Within MACE-MPA-0 (machine-learned potential), Ge5Si7 (space group P3m1) is found to have a ΔHf of 0.0 eV per atom.